formula  system  method  remark  initial-state O 1s binding-energy shift (relative to its element's mean in the defect-free film) [eV]  initial-state O 1s binding-energy shift (relative to the same atom without the defect) [eV]
low-density a-InGaZnO4 (ρ = 5.24 g/cm³)  O atom (neighbours Ga at 1.87 Å (which has 4 O), In at 2.04 Å (5 O), In at 2.11 Å (4 O); 2.51 Å from the defect) at an O vacancy holding one H (charge -1; as H on metal; the missing O was bonded to 1 Ga and 2 Zn; nearest metals Zn at 1.3 Å, Zn at 1.6 Å, Ga at 1.7 Å, In at 3.1 Å and Zn at 3.5 Å)  r²SCAN  not checked against measurements; a learned potential made the glass; metals trap two of the electrons, and in HSE06 such forms are almost never as stable as charge +1; without the cell's charged background, about 0.2 eV higher per unit of positive charge; with the core hole its sign may differ  -0.57  -0.77